Relaxed structures from a DFT study of Pd on Si's site at the 30° Shockley partial in Si (Fd-3m)

They can include metastable forms and reference structures, such as a clean host or a free molecule. Learned potentials proposed many of the starting structures, and made any amorphous part.

The defect in the dipole's cell (PdSi575), relaxed in r2SCAN:
576
Lattice="20.5541 -18.8822 0.9265 19.5229 18.8822 -0.7957 0 0 15.3992" pbc="T T T"
Si 11.989 6.649 -0.261
Si 12.007 9.029 -0.298
Si 27.553 9.825 -0.278
Si 25.379 6.669 -0.18
Si 25.352 9.018 -0.192
Si 14.244 9.81 -0.191
Si 14.264 12.179 -0.175
Si 16.555 3.524 -0.087
Si 23.226 3.526 -0.073
Si 16.504 5.882 -0.15
Si 23.171 5.879 -0.127
Si 18.728 6.664 -0.123
Si 18.709 9.022 -0.137
Si 20.93 9.806 -0.135
Si 20.938 12.164 -0.106
Si 16.504 12.956 -0.113
Si 23.157 12.951 -0.133
Si 23.191 15.308 -0.065
Si 21.019 2.734 -0.047
Si 16.561 15.316 -0.041
Si 18.803 16.112 -0.017
Si 12.378 -0.411 0.136
Si 14.551 0.388 0.063
Si 21.12 0.38 0.061
Si 12.418 -2.778 0.257
Si 25.76 -2.749 0.257
Si 28.093 -6.66 0.415
Si 10.281 -6.034 0.425
Si 10.28 -3.726 0.429
Si 30.332 -3.443 0.448
Si 8.041 -6.725 0.549
Si 30.328 -5.835 0.512
Si 5.873 -2.769 0.67
Si 32.602 -2.715 0.831
Si 5.948 -0.386 0.853
Si 3.785 0.421 0.948
Si 39.552 -0.401 1.066
Si 37.36 0.402 1.118
Si 4.059 2.78 1.178
Si 32.821 -0.374 1.28
Si 6.331 3.535 1.255
Si 6.374 5.899 1.337
Si 33.113 3.609 1.428
Si 33.13 5.948 1.47
Si 8.626 6.649 1.532
Si 30.905 2.873 1.648
Si 28.695 6.716 1.601
Si 28.668 9.054 1.615
Si 10.875 9.841 1.593
Si 9.185 -0.623 1.715
Si 10.953 2.693 1.685
Si 13.142 5.878 1.687
Si 26.501 5.893 1.733
Si 15.368 9.028 1.743
Si 24.251 9.799 1.747
Si 13.178 3.514 1.764
Si 26.546 3.54 1.786
Si 19.844 5.876 1.811
Si 15.373 6.664 1.761
Si 22.06 6.661 1.8
Si 22.036 9.015 1.786
Si 17.597 9.81 1.786
Si 24.251 12.149 1.773
Si 17.61 12.171 1.814
Si 19.838 12.956 1.829
Si 28.83 -0.38 1.944
Si 24.478 0.385 1.94
Si 17.682 2.736 1.863
Si 24.349 2.739 1.852
Si 19.899 3.52 1.868
Si 19.887 15.315 1.901
Si 22.112 16.112 1.884
Si 15.595 -0.4 2.035
Si 22.274 -0.408 1.978
Si 11.246 0.366 2.035
Si 17.804 0.382 2.002
Si 17.963 -16.111 2.091
Si 20.188 -15.313 2.075
Si 20.235 -12.956 2.144
Si 20.177 -3.542 2.109
Si 15.72 -2.752 2.114
Si 22.396 -2.76 2.121
Si 15.818 -12.155 2.191
Si 22.465 -12.17 2.185
Si 15.812 -9.807 2.206
Si 22.477 -9.814 2.237
Si 18.031 -9.025 2.156
Si 18.01 -6.672 2.165
Si 24.708 -6.679 2.236
Si 13.561 -5.903 2.226
Si 20.229 -5.895 2.166
Si 13.522 -3.551 2.182
Si 26.904 -3.53 2.224
Si 11.361 -9.065 2.32
Si 24.712 -9.04 2.277
Si 26.941 -5.893 2.311
Si 9.167 -2.884 2.323
Si 29.127 -2.706 2.304
Si 30.89 0.613 2.261
Si 29.195 -9.851 2.425
Si 11.366 -6.727 2.359
Si 31.454 -6.658 2.471
Si 6.938 -5.955 2.495
Si 6.958 -3.615 2.543
Si 33.703 -5.903 2.666
Si 33.747 -3.538 2.739
Si 7.257 0.368 2.7
Si 36.015 -2.77 2.818
Si 2.715 -0.4 2.862
Si 0.525 0.408 2.912
Si 36.29 -0.414 3.037
Si 34.124 0.385 3.128
Si 7.48 2.708 3.159
Si 34.197 2.765 3.303
Si 32.019 6.715 3.413
Si 9.751 3.433 3.541
Si 29.787 3.713 3.54
Si 9.758 5.825 3.486
Si 29.78 6.022 3.537
Si 12.001 9.031 3.539
Si 11.994 6.649 3.584
Si 27.575 9.809 3.576
Si 14.32 2.734 3.73
Si 27.65 2.764 3.712
Si 16.499 5.879 3.703
Si 23.181 5.877 3.722
Si 18.724 6.662 3.728
Si 25.391 6.671 3.668
Si 18.71 9.021 3.713
Si 25.363 9.022 3.661
Si 14.239 9.814 3.653
Si 20.932 9.807 3.715
Si 14.258 12.184 3.678
Si 20.945 12.166 3.742
Si 16.499 12.958 3.742
Si 23.166 12.953 3.715
Si 27.694 0.397 3.84
Si 21.027 2.732 3.803
Si 16.547 3.521 3.768
Si 23.234 3.521 3.776
Si 16.55 15.319 3.818
Si 23.214 15.313 3.779
Si 18.789 16.113 3.84
Si 18.957 -0.409 3.92
Si 25.523 -0.406 3.915
Si 14.439 0.384 3.946
Si 21.161 0.377 3.901
Si 21.273 -16.105 3.997
Si 16.88 -15.311 4.039
Si 23.51 -15.299 4.042
Si 16.839 -3.534 4.038
Si 19.055 -2.766 4.027
Si 12.225 -0.43 4.045
Si 16.911 -12.955 4.1
Si 23.564 -12.928 4.126
Si 19.13 -12.166 4.075
Si 19.119 -9.811 4.085
Si 14.653 -9.026 4.113
Si 14.676 -6.677 4.138
Si 21.34 -6.681 4.104
Si 16.885 -5.882 4.08
Si 23.571 -5.908 4.145
Si 23.524 -3.552 4.07
Si 12.412 -2.775 4.116
Si 25.743 -2.753 4.111
Si 25.814 -12.18 4.183
Si 12.465 -9.836 4.213
Si 25.822 -9.817 4.225
Si 21.346 -9.032 4.181
Si 28.074 -9.039 4.326
Si 28.094 -6.661 4.263
Si 10.239 -5.915 4.284
Si 10.221 -3.554 4.295
Si 30.346 -3.453 4.292
Si 8.04 -6.726 4.401
Si 30.334 -5.841 4.356
Si 5.917 -2.788 4.512
Si 6.131 -0.426 4.638
Si 32.63 -2.733 4.661
Si 3.924 0.399 4.746
Si 30.933 0.608 4.717
Si 32.987 -0.401 5.028
Si 39.492 -0.399 4.957
Si 37.299 0.404 5.02
Si 4.085 2.764 5.01
Si 6.35 3.523 5.084
Si 33.127 3.61 5.249
Si 6.392 5.89 5.174
Si 33.129 5.946 5.315
Si 30.927 2.86 5.37
Si 8.639 6.647 5.373
Si 10.887 9.844 5.436
Si 10.924 2.681 5.549
Si 13.131 5.868 5.538
Si 28.692 6.719 5.502
Si 28.678 9.056 5.498
Si 13.161 3.5 5.618
Si 26.538 3.539 5.638
Si 26.495 5.894 5.592
Si 15.365 6.659 5.611
Si 22.062 6.66 5.646
Si 15.361 9.023 5.588
Si 22.037 9.014 5.635
Si 17.593 9.805 5.634
Si 24.25 9.797 5.597
Si 24.247 12.146 5.627
Si 28.985 -0.363 5.693
Si 17.686 2.738 5.71
Si 24.341 2.734 5.711
Si 19.901 3.521 5.715
Si 19.846 5.877 5.659
Si 17.613 12.166 5.66
Si 19.842 12.956 5.675
Si 19.895 15.315 5.743
Si 22.122 16.114 5.723
Si 15.63 -0.403 5.843
Si 17.829 0.383 5.823
Si 24.439 0.378 5.836
Si 20.179 -15.306 5.934
Si 17.9 -9.012 5.938
Si 22.244 -0.421 5.859
Si 17.952 -16.108 5.951
Si 20.225 -12.947 6.001
Si 15.811 -12.154 6.034
Si 15.724 -9.81 6.024
Si 17.982 -6.667 6.005
Si 20.219 -5.939 6.035
Si 13.529 -3.556 6.034
Si 20.171 -3.568 5.969
Si 15.727 -2.755 5.961
Si 22.385 -2.78 5.978
Si 11.089 0.348 5.986
Si 22.444 -12.137 6.073
Si 24.719 -6.676 6.085
Si 13.567 -5.908 6.073
Si 26.919 -3.517 6.069
Si 29.155 -2.693 6.139
Si 22.425 -9.757 6.172
Si 11.376 -9.068 6.161
Si 24.689 -9.033 6.157
Si 11.371 -6.732 6.163
Si 26.953 -5.883 6.159
Si 29.217 -9.852 6.262
Si 31.452 -6.655 6.323
Si 9.141 -2.873 6.301
Si 6.933 -5.958 6.35
Si 6.941 -3.62 6.423
Si 33.697 -5.895 6.523
Si 33.735 -3.526 6.604
Si 35.997 -2.758 6.678
Si 2.778 -0.397 6.658
Si 0.586 0.411 6.72
Si 7.091 0.397 6.653
Si 36.155 -0.393 6.933
Si 9.141 -0.621 6.96
Si 33.947 0.426 7.04
Si 7.451 2.726 7.029
Si 34.16 2.791 7.16
Si 9.752 5.831 7.34
Si 32.023 6.715 7.264
Si 9.736 3.443 7.397
Si 29.845 3.539 7.377
Si 29.825 5.901 7.381
Si 11.99 6.65 7.434
Si 12.002 9.03 7.388
Si 27.561 9.824 7.429
Si 25.38 6.667 7.521
Si 25.358 9.017 7.512
Si 14.24 9.811 7.501
Si 14.264 12.179 7.522
Si 27.843 0.406 7.633
Si 14.332 2.735 7.576
Si 27.654 2.755 7.555
Si 16.553 3.527 7.615
Si 23.225 3.523 7.628
Si 16.503 5.884 7.551
Si 23.171 5.877 7.574
Si 18.727 6.665 7.577
Si 18.709 9.022 7.563
Si 20.931 9.806 7.565
Si 20.939 12.165 7.594
Si 16.504 12.957 7.585
Si 23.157 12.952 7.566
Si 23.192 15.31 7.634
Si 25.628 -0.417 7.734
Si 21.019 2.731 7.653
Si 16.562 15.317 7.658
Si 18.803 16.115 7.682
Si 21.291 -16.1 7.837
Si 19.05 -9.73 7.786
Si 12.379 -0.412 7.838
Si 18.915 -0.411 7.779
Si 14.551 0.388 7.765
Si 21.119 0.374 7.762
Si 16.863 -15.3 7.891
Si 23.534 -15.315 7.868
Si 16.912 -12.937 7.949
Si 19.131 -12.107 7.91
Si 21.34 -6.814 7.936
Si 16.883 -5.892 7.942
Si 23.516 -3.582 7.919
Si 16.833 -3.54 7.896
Si 19.047 -2.769 7.875
Si 23.592 -12.955 7.959
Si 25.837 -12.19 8.02
Si 14.688 -9.032 7.997
Si 14.671 -6.683 7.997
Si 23.558 -5.965 7.998
Si 12.419 -2.779 7.96
Si 25.748 -2.774 7.957
Si 12.478 -9.82 8.085
Si 25.876 -9.823 8.058
Si 28.098 -6.659 8.113
Si 10.283 -6.035 8.128
Si 10.281 -3.727 8.131
Si 30.334 -3.442 8.147
Pd 21.284 -9.166 8.157
Si 28.109 -9.04 8.16
Si 30.332 -5.833 8.21
Si 8.043 -6.726 8.251
Si 5.876 -2.77 8.369
Si 32.604 -2.712 8.529
Si 5.952 -0.389 8.551
Si 3.788 0.416 8.643
Si 39.553 -0.398 8.764
Si 37.365 0.415 8.815
Si 4.068 2.771 8.87
Si 32.824 -0.37 8.98
Si 6.337 3.532 8.951
Si 6.388 5.896 9.034
Si 33.115 3.612 9.127
Si 33.132 5.95 9.169
Si 8.636 6.649 9.229
Si 30.907 2.876 9.348
Si 28.696 6.715 9.303
Si 28.68 9.054 9.325
Si 10.89 9.843 9.287
Si 9.185 -0.624 9.415
Si 10.951 2.694 9.384
Si 13.14 5.88 9.385
Si 26.502 5.891 9.434
Si 15.362 9.029 9.44
Si 24.25 9.799 9.447
Si 13.176 3.516 9.464
Si 26.545 3.537 9.486
Si 19.843 5.876 9.511
Si 15.371 6.666 9.461
Si 22.059 6.661 9.499
Si 22.036 9.015 9.486
Si 17.592 9.81 9.484
Si 24.251 12.149 9.473
Si 17.609 12.171 9.513
Si 19.837 12.957 9.528
Si 28.833 -0.377 9.643
Si 24.477 0.378 9.64
Si 17.681 2.736 9.562
Si 24.348 2.734 9.551
Si 19.898 3.519 9.568
Si 19.887 15.316 9.599
Si 22.111 16.115 9.583
Si 15.595 -0.403 9.738
Si 22.272 -0.418 9.675
Si 11.246 0.367 9.735
Si 17.803 0.381 9.701
Si 17.973 -16.094 9.786
Si 20.196 -15.276 9.765
Si 20.257 -12.904 9.823
Si 18.05 -9.024 9.826
Si 20.188 -3.576 9.792
Si 15.722 -2.756 9.821
Si 22.397 -2.776 9.819
Si 15.821 -12.151 9.89
Si 22.501 -12.136 9.877
Si 15.824 -9.805 9.903
Si 22.7 -9.769 9.92
Si 18.004 -6.679 9.864
Si 24.733 -6.689 9.941
Si 20.239 -5.955 9.857
Si 13.564 -5.906 9.933
Si 13.523 -3.553 9.886
Si 26.911 -3.527 9.924
Si 11.378 -9.066 10.039
Si 24.874 -9.042 10.036
Si 26.956 -5.886 10.012
Si 9.167 -2.884 10.023
Si 29.132 -2.701 10.003
Si 30.892 0.617 9.96
Si 29.219 -9.85 10.12
Si 11.369 -6.727 10.063
Si 31.458 -6.656 10.169
Si 6.939 -5.955 10.195
Si 6.958 -3.616 10.244
Si 33.706 -5.901 10.364
Si 33.75 -3.535 10.437
Si 7.258 0.367 10.4
Si 36.017 -2.765 10.515
Si 2.714 -0.396 10.561
Si 0.525 0.417 10.606
Si 36.294 -0.408 10.733
Si 34.128 0.389 10.827
Si 7.48 2.707 10.859
Si 34.203 2.771 11.001
Si 32.026 6.718 11.115
Si 9.751 3.434 11.242
Si 29.791 3.717 11.239
Si 9.759 5.825 11.188
Si 29.786 6.026 11.238
Si 12.002 9.031 11.243
Si 11.994 6.65 11.285
Si 27.575 9.81 11.278
Si 14.318 2.735 11.43
Si 27.653 2.767 11.412
Si 16.497 5.88 11.402
Si 23.181 5.876 11.421
Si 18.722 6.662 11.428
Si 25.39 6.671 11.367
Si 18.706 9.021 11.411
Si 25.363 9.022 11.36
Si 14.238 9.815 11.355
Si 20.928 9.808 11.413
Si 14.257 12.186 11.378
Si 20.943 12.167 11.441
Si 16.498 12.959 11.441
Si 23.164 12.955 11.413
Si 27.698 0.4 11.54
Si 21.027 2.731 11.5
Si 16.545 3.52 11.467
Si 23.234 3.521 11.474
Si 16.55 15.32 11.517
Si 23.212 15.314 11.478
Si 18.789 16.115 11.538
Si 18.962 -0.418 11.609
Si 25.527 -0.403 11.615
Si 14.438 0.384 11.646
Si 21.162 0.376 11.597
Si 21.276 -16.093 11.685
Si 16.887 -15.303 11.736
Si 23.523 -15.313 11.728
Si 16.847 -3.545 11.743
Si 19.063 -2.78 11.713
Si 12.225 -0.429 11.745
Si 23.589 -12.952 11.808
Si 16.925 -12.947 11.795
Si 19.146 -12.157 11.765
Si 19.178 -9.804 11.752
Si 14.714 -9.029 11.842
Si 21.418 -9.04 11.788
Si 14.689 -6.682 11.844
Si 21.364 -6.691 11.804
Si 16.899 -5.895 11.792
Si 23.587 -5.905 11.839
Si 23.531 -3.55 11.77
Si 12.412 -2.775 11.817
Si 25.749 -2.749 11.81
Si 25.837 -12.188 11.882
Si 12.507 -9.834 11.93
Si 25.94 -9.826 11.96
Si 28.152 -9.038 12.047
Si 28.108 -6.659 11.967
Si 10.239 -5.915 11.985
Si 10.221 -3.554 11.995
Si 30.351 -3.449 11.991
Si 8.041 -6.725 12.102
Si 30.342 -5.836 12.057
Si 5.915 -2.788 12.211
Si 6.13 -0.426 12.338
Si 32.634 -2.729 12.359
Si 3.923 0.398 12.448
Si 30.937 0.613 12.416
Si 32.99 -0.399 12.725
Si 39.494 -0.396 12.652
Si 37.3 0.404 12.719
Si 4.085 2.762 12.712
Si 6.351 3.518 12.788
Si 33.135 3.616 12.947
Si 6.395 5.884 12.879
Si 33.142 5.953 13.014
Si 30.934 2.866 13.069
Si 8.642 6.645 13.079
Si 10.923 2.682 13.25
Si 13.13 5.869 13.24
Si 28.694 6.721 13.201
Si 28.683 9.058 13.197
Si 10.903 9.844 13.153
Si 13.16 3.501 13.318
Si 26.541 3.544 13.337
Si 26.497 5.897 13.291
Si 15.364 6.658 13.312
Si 22.061 6.66 13.344
Si 15.359 9.023 13.29
Si 22.033 9.014 13.332
Si 17.591 9.805 13.334
Si 24.245 9.797 13.293
Si 24.245 12.147 13.326
Si 28.99 -0.358 13.393
Si 17.688 2.733 13.405
Si 24.345 2.741 13.41
Si 19.902 3.52 13.413
Si 19.845 5.876 13.357
Si 17.612 12.166 13.36
Si 19.841 12.956 13.375
Si 19.894 15.315 13.442
Si 22.122 16.114 13.424
Si 15.632 -0.404 13.541
Si 17.832 0.378 13.516
Si 24.444 0.387 13.534
Si 17.956 -16.108 13.648
Si 20.184 -15.307 13.628
Si 22.249 -0.409 13.556
Si 20.239 -12.949 13.691
Si 15.83 -12.15 13.734
Si 22.472 -12.167 13.729
Si 18.058 -9.025 13.694
Si 18.017 -6.675 13.716
Si 20.236 -5.899 13.716
Si 13.532 -3.558 13.732
Si 20.179 -3.547 13.66
Si 15.73 -2.757 13.66
Si 22.394 -2.761 13.673
Si 11.088 0.349 13.686
Si 15.835 -9.802 13.752
Si 22.498 -9.811 13.756
Si 24.736 -9.035 13.821
Si 24.724 -6.673 13.783
Si 13.571 -5.91 13.773
Si 26.923 -3.512 13.769
Si 29.158 -2.69 13.838
Si 11.384 -9.068 13.859
Si 11.374 -6.732 13.863
Si 26.958 -5.88 13.857
Si 29.242 -9.855 13.99
Si 31.454 -6.655 14.026
Si 6.93 -5.957 14.049
Si 9.139 -2.871 14
Si 6.938 -3.619 14.122
Si 33.698 -5.895 14.225
Si 33.735 -3.526 14.304
Si 35.997 -2.76 14.377
Si 2.777 -0.397 14.36
Si 0.585 0.407 14.419
Si 7.089 0.396 14.355
Si 36.155 -0.395 14.631
Si 9.139 -0.62 14.66
Si 33.946 0.424 14.741
Si 7.448 2.724 14.733
Si 34.159 2.786 14.86
Si 9.749 5.829 15.045
Si 32.028 6.717 14.961
Si 9.734 3.441 15.101
Si 29.85 3.544 15.075
Si 29.829 5.905 15.079
Si 27.85 0.417 15.332
Si 14.333 2.735 15.274
Si 27.66 2.763 15.254
Si 25.638 -0.399 15.433
Si 21.289 -16.107 15.535
Si 18.916 -0.405 15.478
Si 16.862 -15.313 15.592
Si 23.529 -15.315 15.57
Si 19.133 -12.168 15.624
Si 19.147 -9.811 15.631
Si 16.892 -5.894 15.639
Si 16.84 -3.54 15.594
Si 23.534 -3.54 15.617
Si 19.049 -2.758 15.572
Si 16.909 -12.955 15.651
Si 23.582 -12.956 15.653
Si 25.826 -12.191 15.721
Si 14.709 -9.033 15.687
Si 21.373 -9.032 15.685
Si 14.68 -6.684 15.695
Si 21.357 -6.678 15.653
Si 23.584 -5.897 15.689
Si 12.491 -9.819 15.777
Si 25.846 -9.823 15.761
Si 28.088 -9.041 15.868
